europium iodide EuI$_2$ (space group Pnma, orthorhombic) by r2SCAN+rVV10 => electron DOS effective mass 0.49 m_0, 300 K effective density of conduction-band states N$_C$ 8.5e+18 cm^-3, energy distance to the next-lowest conduction band with the same spin orientation 0.10 eV, absolute energy difference between the majority- and minority-spin conduction band edges 0.50 eV, m$_h$* (DOS) 22 m_0, VB effective density of states at 300 K 2.6e+21 cm^-3
Ba2HgSb2 (space group Cmc21) by r2SCAN+rVV10 => electron DOS effective mass 0.14 m_0, 300 K effective density of conduction-band states N$_C$ 1.3e+18 cm^-3, energy difference between the first and second conduction bands 0.52 eV, effective mass of holes 0.34 m_0, m$_h$* (DOS) 0.39 m_0, VB effective density of states at 300 K 6e+18 cm^-3
C$_{14}$H$_8$Mn$_2$MoN$_{12}$ (space group P$\bar{1}$, triclinic) by r2SCAN+rVV10 => electron DOS effective mass 3.4 m_0, 300 K effective density of conduction-band states N$_C$ 1.6e+20 cm^-3, energy distance to the next-lowest conduction band with the same spin orientation 0.10 eV, effective mass of holes 11 m_0, m$_h$* (DOS) 8.9 m_0, VB effective density of states at 300 K 6.7e+20 cm^-3
lithium yttrium neptunium sulfide Li$_3$Y$_2$NpS$_6$ (space group C2/m, monoclinic) by r²SCAN => electron DOS effective mass 1.2 m_0, 300 K effective density of conduction-band states N$_C$ 3.4e+19 cm^-3, energy distance to the next-lowest conduction band with the same spin orientation 0.44 eV, effective mass of holes 6.1 m_0, m$_h$* (DOS) 7.9 m_0, VB effective density of states at 300 K 5.6e+20 cm^-3